First-principles data

the gas-phase dissociative ionization e⁻ + Ir(allyl)(CO)2 → Ir(CO)2⁺ + allyl + 2 e⁻ was studied in CCSD(T)//ωB97X-D3(BJ) (remark: not checked against measurements; a ground state's spin is unsure), where its thermochemical threshold energy at 0 K equals 11.97 eV.

Within r2SCAN-D4//ωB97X-D3(BJ), electron-attachment-induced ligand dissociation of gaseous NbF₅(thf) into NbF₅⁻ and THF (thf: tetrahydrofuran) (remark: not checked against measurements) is found to have a thermochemical threshold energy at 0 K of -0.40 eV.

the gas-phase dissociative electron attachment e⁻ + Co(CO)2(NO)(NCMe) → Co(CO)(NO)(NCMe)⁻ (rearranged) + CO (NCMe: acetonitrile) was studied in r2SCAN-D4//ωB97X-D3(BJ) (remark: not checked against measurements; the double hybrid and the other functionals disagree), where its thermochemical threshold energy at 0 K equals 0.42 eV.

the gas-phase dissociative electron attachment e⁻ + Y(NH2)(NMe2)2 → Y(NMe2)2⁻ + NH2 was studied in r2SCAN-D4//ωB97X-D3(BJ) (remark: not checked against measurements), where its thermochemical threshold energy at 0 K equals 3.35 eV.

Within PBE0-D3(BJ)//ωB97X-D3(BJ), the gas-phase ion-pair formation e⁻ + TaCl2(NMe2) → TaCl2⁻ + NMe2⁺ (rearranged) + e⁻ (remark: not checked against measurements; a ground state's spin is unsure) is found to have a thermochemical threshold energy at 0 K of 8.42 eV.

the gas-phase dissociative electron attachment e⁻ + Ti(tBu)(OMe)3 → Ti(tBu)(OMe)2⁻ (rearranged) + OCH3 was studied in B2GP-PLYP-D3(BJ)//ωB97X-D3(BJ) (remark: not checked against measurements; a ground state's spin is unsure), where its thermochemical threshold energy at 0 K equals 4.47 eV.

Within PBE0-D3(BJ)//ωB97X-D3(BJ), the gas-phase ion-pair formation e⁻ + Pt(CO)2(NCMe) → Pt(CO)(NCMe)⁻ (rearranged) + CO⁺ + e⁻ (NCMe: acetonitrile) (remark: not checked against measurements) is found to have a thermochemical threshold energy at 0 K of 14.20 eV.

Within CCSD(T)//ωB97X-D3(BJ), the gas-phase dissociative ionization e⁻ + SnCl2(NEtMe) → SnCl2 + NEtMe⁺ (rearranged) + 2 e⁻ (remark: not checked against measurements) is found to have a thermochemical threshold energy at 0 K of 6.29 eV.

Within B2GP-PLYP-D3(BJ)//ωB97X-D3(BJ), the gas-phase dissociative electron attachment e⁻ + ScH(tBu)2 → Sc(tBu)2⁻ + H (remark: not checked against measurements) is found to have a thermochemical threshold energy at 0 K of 2.44 eV.

the gas-phase dissociative ionization e⁻ + GaBr3(SMe2) → GaBr3⁺ + Me2S + 2 e⁻ was studied in CCSD(T)//ωB97X-D3(BJ) (remark: not checked against measurements), where its thermochemical threshold energy at 0 K equals 11.58 eV.

the gas-phase dissociative electron attachment e⁻ + CoCp(vtms) → Co(vtms) + Cp⁻ (vtms: vinyltrimethylsilane) was studied in B2GP-PLYP-D3(BJ)//ωB97X-D3(BJ) (remark: not checked against measurements; spin-contaminated; a ground state's spin is unsure), where its thermochemical threshold energy at 0 K equals 2.44 eV.

Within ωB97M-V//ωB97X-D3(BJ), the gas-phase ion-pair formation e⁻ + Mg(EtCp)F → MgF⁺ + EtCp⁻ + e⁻ (remark: not checked against measurements) is found to have a thermochemical threshold energy at 0 K of 9.59 eV.